Computed values

Calculations on double perovskite strontium aluminum tantalate (+1.2% [001] uniaxial strain) with PET-OMat-S (machine-learned potential) (remark: without LO-TO splitting) yield a top zone-centre optical mode of 829 cm⁻¹.